First-principles data

formula & case & method & remark & quadrupole coupling C_Q of ¹⁷O [MHz] \\
\hline
low-density amorphous InGaZnO$_{4}$ (5.24 g/cm³) & O atom (bonded to 3 In; 3.95 Å from the defect) at an O vacancy holding one H (charge -1; as H on metal; the missing O was bonded to 2 In and 1 Ga; nearest metals In at 1.6 Å, In at 2.0 Å, In at 2.9 Å, In at 3.5 Å and Ga at 3.5 Å) & HSE06 on r²SCAN geometries & such values missed their lab check; a learned potential made the glass; metals trap two of the electrons, and in HSE06 such forms are almost never as stable as charge +1 & 3.79 \\
amorphous InGaO_x (In/Ga = 3/1) & O atom (bonded to 4 In; 3.55 Å from the defect) at interstitial H (charge +1; as a hydroxyl; nearest metals In at 2.6 Å, In at 2.7 Å, In at 2.8 Å, Ga at 2.9 Å and In at 3.5 Å) & LAK on r²SCAN geometries & such values missed their lab check; a learned potential made the glass & 1.90 \\